crystal & system & functional & remark & result \\
\hline
a-Si:H supercell of composition H₁₂Si₁₀₈ (hydrogen atomic fraction 10%) & reaction Si-Si + HBr → Si-Br + H-Si of one molecule with one Si-Si bond, at one 2.43 Å bond picked for a low transition state, with the attacked Si bonded to 4 Si, and the leaving Si to 4 Si at angles of 94°, 104° and 126° to the bond, at the transition state & r²SCAN+rVV10 & a learned potential made the glass & imaginary vibrational frequency with the remaining glass atoms frozen 635 1/cm; attacked silicon to leaving silicon distance 2.67 Å; separation between the Si under attack and the incoming molecule's Br 3.14 Å; d(Br_molecule–H_transferred) 1.92 Å; d(Si_leaving–H_transferred) 1.85 Å \\
Nb₂O₅ (amorphous) & reaction Nb-O + CH3OH → Nb-OCH3 + H-O of one molecule with one Nb-O bond, at the saddle point for breaking a typical 1.83 Å bond between the Nb under attack (5 O neighbors) and the leaving O (2 Nb neighbors, bond angle 136°) & r²SCAN+rVV10 & a learned potential made the glass; other bonds change too; the attacked bond doesn't fully break; the search may have missed a lower form & imaginary vibrational frequency with the remaining glass atoms frozen 1004 1/cm; distance between the attacked Nb and the leaving O 1.93 Å; separation between the Nb under attack and the incoming molecule's O 2.67 Å; d(O_molecule–H_transferred) 1.22 Å; d(O_leaving–H_transferred) 1.24 Å \\